DFT results

With time-dependent r2SCAN, we obtain for ReRuOs (space group Cmcm) an energy loss at the strongest EEL peak by time-dependent density functional theory of 30.3 eV. Calculations on tetragonal Sc$_{4}$MgPdAu$_{9}$ (space group I4) with r2SCAN yield a crystallographic density D$_{x}$ of 12.78 g/cm^3, a decomposition energy (negative if stable) of 24 meV atom⁻¹, a cohesive energy of 4.31 eV/atom and a DOS at E$_{F}$ of 0.41 per eV per atom. With r2SCAN, we obtain for Ba6Hf5TiO18 (space group Cmmm) a bulk modulus B of 172 GPa. With r2SCAN, we obtain for monoclinic TlMn$_{4}$O$_{8}$ (space group Cm) a mean atomic volume of 10.9 Å³ per atom. Calculations on orthorhombic CaTiO$_{3}$ (space group Pca2$_{1}$) with r2SCAN yield a magnetic moment per atom of 0.00 μB/atom. Calculations on the (3 2 1) surface of cubic Ta$_{4}$W$_{3}$Sn (space group Im-3m) with r2SCAN+rVV10 yield a specific surface energy of 3.14 J m⁻². Calculations on KVO2 (space group R-3m) (temperature: 300) with Boltzmann equation in PET-OMat, on a structure that the potential relaxed and DFT didn't yield a proportion of lattice thermal conductivity due to interband phonon tunnelling at 300 K (Boltzmann transport, machine-learned interatomic potential) of 5.17 %, a relative weight of the four-phonon channel in the scattering of phonons that carry heat, from MLIP-based Boltzmann transport at 300 K of 7.8 %, a Λ at κ$_{cum}$/κ$_{L}$ = 0.5 (MLP-based phonon BTE, 300 K) of 6.2 nm, a lattice thermal conductivity along the a axis at 300 K from the Boltzmann transport equation with a machine learning interatomic potential of 6.66 W m⁻¹ K⁻¹, a b-axis lattice thermal conductivity at 300 K (machine-learned interatomic potential, phonon BTE) of 6.66 W m⁻¹ K⁻¹ and a κ$_{L}$ along c at 300 K (MLIP-BTE) of 5.13 W m⁻¹ K⁻¹. With r2SCAN, we obtain for LiAlSi5 (space group Cmc21) a mean atomic volume of 20.0 Å³ per atom. With r2SCAN, we obtain for trigonal NaSc₅Ni₄Bi₄Te₂ (space group P3m1, trigonal) a crystallographic density D$_{x}$ of 7.31 g/cm^3, a decomposition energy (negative if stable) of 12 meV atom⁻¹ and a cohesive energy of 4.21 eV/atom. With Boltzmann equation in PET-MAD, on a structure that the potential relaxed and DFT didn't, we obtain for orthorhombic K$_{3}$VO$_{4}$ (space group Pnma) (temperature: 300) an average phonon linewidth-to-frequency ratio at 300 K from the Boltzmann transport equation with a machine-learned interatomic potential of 12.27 %. With r2SCAN, we obtain for a (113)-oriented surface of orthorhombic AlCl₃ (aluminum trichloride) (space group Fddd, no. 70) a specific surface energy of 0.12 J m⁻². Calculations on monoclinic Ra$_{2}$ErPaO$_{6}$ (space group C2/m) with HSE06 (remark: 4f levels left out) yield a computed smallest direct band-gap energy E$_{g}$,dir of 5.51 eV and a computed E$_{g}$^SOC of 5.07 eV. Calculations on monoclinic Li$_{7}$I$_{8}$ (space group Cm) with HSE06 yield a computed band gap of 2.56 eV. Calculations on GaO(OH) (space group R3m) with r2SCAN yield a bulk modulus B of 114 GPa. Calculations on cubic Pb$_{7}$GeTe$_{8}$ (space group Fm-3m) with r2SCAN+rVV10 yield a magnetic moment per atom of 0.00 μB/atom. Calculations on the (1 0 0) surface of cubic ZnBe$_{3}$Te$_{4}$ (space group P-43m) with r2SCAN yield a specific surface energy of 0.62 J m⁻². Calculations on orthorhombic HgZnAsI (space group Pna2$_{1}$) with r2SCAN+rVV10 yield a crystallographic density D$_{x}$ of 6.40 g/cm^3, a decomposition energy (negative if stable) of 7 meV atom⁻¹ and a cohesive energy of 2.06 eV/atom. Calculations on hexagonal Si$_{5}$P$_{3}$H$_{3}$ (space group P6$_{3}$) with r2SCAN yield a ΔE$_{f}$ of -0.07 eV/atom. With r2SCAN+rVV10, we obtain for the (0 1 0) surface of monoclinic Cu$_{2}$Be$_{13}$Te$_{14}$ (space group Pm) (remark: may be polar) a specific surface energy of 0.59 J m⁻². Calculations on cubic Ba$_{15}$SrBi$_{8}$Al$_{8}$O$_{48}$ (space group F-43m) (wavelength: 580, thickness: 500, diameter: 5, bias: 0, gap: HSE06, bands: semilocal, electron mobility: 260) with AMSET (on r2SCAN's bands) (remark: with an input set by hand) yield a hole mobility in the photodiode of 10.1 cm2/V·s. With r2SCAN+rVV10, we obtain for NdTh (space group R-3m) (remark: 4f moments left out) a magnetic moment per atom of 0.00 μB/atom. Calculations on monoclinic NaVO$_{3}$ (space group Cc) with r2SCAN yield a ΔE$_{f}$ of -2.46 eV/atom. In experiments on NaVO3 (C2/c), the formation enthalpy is -1147.7 kJ/mol (298 K). Calculations on the (10-11) surface of NbW3 (space group R-3m) with r2SCAN yield a workfunction of 3.64 eV. With r2SCAN, we obtain for cubic PaMn$_{2}$ (space group Fd-3m) a ⟨ε$_{2}$^inter⟩ (λ = 800–2500 nm) of 63.1, a spectrally averaged (700–1350 nm) volume-normalised absorption of a small nanosphere in water of 2.5 μm² per μm³ and a spectrally averaged (400–700 nm) volume-normalised absorption of a small nanosphere in water of 9.9 μm² per μm³.